Calculations on Al$_\text{Zn}$ in monoclinic ZnTi(BO$_{3}$)$_{2}$ (#14) with r2SCAN with HSE06 band edges (remark: further charges may be stable) yield a unpaired electrons (charge +1) of 0.00 and a unpaired electrons (charge 0) of 1.

Calculations on Ti$_\text{Si}$ in sinoite (disilicon dinitride oxide) with r2SCAN with HSE06 band edges yield a unpaired electrons (charge 0) of 0.00, a unpaired electrons (charge -1) of 1, a unpaired electrons (charge -2) of 0.00 and a unpaired electrons (charge -3) of 1.

With r2SCAN+rVV10 with HSE06 band edges, we obtain for Cu$_\text{i}$ in trigonal palladium thiophosphate (#164) a unpaired electrons (charge +1) of 0.00 and a unpaired electrons (charge 0) of 1.

Calculations on F on O's site in thortveitite (Sc2Si2O7) (C2/m) (site 8j at 0.24 0.16 0.21) with r2SCAN with HSE06 band edges yield a unpaired electrons (charge +1) of 0.00, a unpaired electrons (charge 0) of 1 and a unpaired electrons (charge -1) of 0.00.